Simulation summary

BaPt4Sn2 in I4/mcm by r²SCAN -> average Bader volume of Ba 25.1 Å^3, average Bader volume of Pt 21.4 Å^3, average Bader volume of Sn 18.6 Å^3
LaTeS in P4/nmm by r²SCAN+rVV10 -> average Bader volume of La 21.6 Å^3, average Bader volume of Te 29.8 Å^3, average Bader volume of S 29.6 Å^3
ScRu2IrC in P4/mmm by r²SCAN -> average Bader volume of Sc 9.7 Å^3, average Bader volume of Ru 16.1 Å^3, average Bader volume of Ir 18.2 Å^3, average Bader volume of C 7.2 Å^3
LiAg2LaCl6 in R3 by r²SCAN+rVV10 -> average Bader volume of Li 3.8 Å^3, average Bader volume of Ag 19.9 Å^3, average Bader volume of La 20.6 Å^3, average Bader volume of Cl 29.9 Å^3
Y2IrInC in P4/mmm by r²SCAN -> average Bader volume of Y 15.6 Å^3, average Bader volume of Ir 25.8 Å^3, average Bader volume of In 30.7 Å^3, average Bader volume of C 12.3 Å^3
CuAuZn4 in C2/m by r²SCAN -> average Bader volume of Cu 14.0 Å^3, average Bader volume of Au 21.8 Å^3, average Bader volume of Zn 13.8 Å^3
PdAsSe in P213 by r²SCAN -> average Bader volume of Pd 17.2 Å^3, average Bader volume of As 18.8 Å^3, average Bader volume of Se 22.0 Å^3
Cs2LiLuCl6 in Fm-3m by r²SCAN+rVV10 -> average Bader volume of Cs 35.5 Å^3, average Bader volume of Li 3.8 Å^3, average Bader volume of Lu 13.0 Å^3, average Bader volume of Cl 31.0 Å^3
CsRbAu2Hg2 in P-3m1 by r²SCAN -> average Bader volume of Cs 37.9 Å^3, average Bader volume of Rb 27.0 Å^3, average Bader volume of Au 36.2 Å^3, average Bader volume of Hg 33.4 Å^3
Sr2IrAuC in P4/mmm by r²SCAN -> average Bader volume of Sr 18.7 Å^3, average Bader volume of Ir 28.8 Å^3, average Bader volume of Au 35.6 Å^3, average Bader volume of C 13.8 Å^3
SrCa2MgAg4 in R-3m by r²SCAN -> average Bader volume of Sr 21.0 Å^3, average Bader volume of Ca 14.9 Å^3, average Bader volume of Mg 8.7 Å^3, average Bader volume of Ag 35.0 Å^3
VMn6Ge in P4/mmm by r²SCAN -> average Bader volume of V 12.6 Å^3, average Bader volume of Mn 13.9 Å^3, average Bader volume of Ge 19.3 Å^3
FeIn2SbO7 in Imma by r²SCAN+U -> average Bader volume of Fe 7.8 Å^3, average Bader volume of In 12.1 Å^3, average Bader volume of Sb 8.7 Å^3, average Bader volume of O 12.5 Å^3
Zr2Ni2Rh4B in I4/mmm by r²SCAN -> average Bader volume of Zr 12.2 Å^3, average Bader volume of Ni 12.4 Å^3, average Bader volume of Rh 16.8 Å^3, average Bader volume of B 6.2 Å^3
RbKNpBr6 in P-31c by r²SCAN+U -> average Bader volume of Rb 30.5 Å^3, average Bader volume of K 22.8 Å^3, average Bader volume of Np 19.6 Å^3, average Bader volume of Br 44.8 Å^3
Ti2Co2Zn in P4/mbm by r²SCAN -> average Bader volume of Ti 9.9 Å^3, average Bader volume of Co 16.0 Å^3, average Bader volume of Zn 15.6 Å^3
La3Mg2Zn in P4/mmm by r²SCAN -> average Bader volume of La 30.2 Å^3, average Bader volume of Mg 29.5 Å^3, average Bader volume of Zn 28.7 Å^3
CaMgCu17 in R3m by r²SCAN -> average Bader volume of Ca 12.7 Å^3, average Bader volume of Mg 6.7 Å^3, average Bader volume of Cu 13.6 Å^3
Ni2RhZnN in P4/mmm by r²SCAN -> average Bader volume of Ni 10.7 Å^3, average Bader volume of Rh 15.1 Å^3, average Bader volume of Zn 12.1 Å^3, average Bader volume of N 7.4 Å^3
CaFeAgP in P4/nmm by r²SCAN -> average Bader volume of Ca 14.2 Å^3, average Bader volume of Fe 11.8 Å^3, average Bader volume of Ag 25.7 Å^3, average Bader volume of P 24.5 Å^3
NdRuSi3 in I4mm by r²SCAN -> average Bader volume of Nd 18.6 Å^3, average Bader volume of Ru 21.1 Å^3, average Bader volume of Si 16.1 Å^3
K3GeF7 in P4/mbm by r²SCAN -> average Bader volume of K 19.2 Å^3, average Bader volume of Ge 5.3 Å^3, average Bader volume of F 15.1 Å^3
Ti2Mo4Al3C3 in C2/c by r²SCAN -> average Bader volume of Ti 9.6 Å^3, average Bader volume of Mo 16.1 Å^3, average Bader volume of Al 15.4 Å^3, average Bader volume of C 9.9 Å^3
Ca4PtAg in P4/mmm by r²SCAN -> average Bader volume of Ca 17.9 Å^3, average Bader volume of Pt 54.5 Å^3, average Bader volume of Ag 55.2 Å^3